- hexagonal BN, O–Si defect pair (O_N–Si_B), at the measured lattice, charge -1, spin 1/2, about C1 symmetry, nucleus: B with 3 N at 1.42 to 1.46 Å, 2.58 Å from the atom with the most spin: hybrid DFT (HSE06) (remark: this charge is never the stable one) nuclear quadrupole coupling constant of ¹¹B 3.71 MHz, EFG asymmetry (Vxx − Vyy)/Vzz 0.11, ∫(ρ↑ − ρ↓) dV over the atom's Voronoi cell 0.009 electrons, integrated s spin density inside the atomic PAW sphere 0.001 electrons, p-orbital spin population in the atom's PAW sphere 0.002 electrons